First-principles data

At the r²SCAN level, corundum-type chromia shows a highest magnetic moment on any atom of 2.35 μB, a μ_0M of 0.00 T and a magnetic energy difference ΔE = E_other − E_FM (lowest-energy other order) of -72 meV per magnetic atom. When Cr2O3 (R-3c) is measured, the ordered moment is 2.8 μB (for Cr, 4.2 K).
According to r²SCAN, NH4Cd2ClF4 in Pmmn has a modulus of elasticity in shear of 12 GPa and an elastic modulus of 34 GPa.
At the HSE06 level, SnMg3Li2P4 in P-3m1 shows a calculated VBM–CBM gap of 0.78 eV.
At the r²SCAN+rVV10 level, Hf2GaAs3 in P-4m2 shows a calculated VBM–CBM gap of 0.00 eV.
At the r²SCAN level, ZrNbCAs in P-6m2 shows a bulk modulus K of 195 GPa.
At the HSE06+D3 level, Cd3HgGe2S8 in P-4 shows a calculated band gap including spin-orbit coupling of 2.87 eV and an energy above the lowest-energy combination of other phases of 9 meV atom⁻¹.
At the r²SCAN+U level, Mo8CuY7Ba16O48 in I4mm shows a ΔH_f of -3.00 eV per atom.
At the r²SCAN level, V2MnTe3 in P63/mcm shows a crystal density of 6.33 g cm⁻³, an energy above the lowest-energy combination of other phases of 24 meV atom⁻¹ and a cohesive energy (E_coh) of 3.83 eV per atom.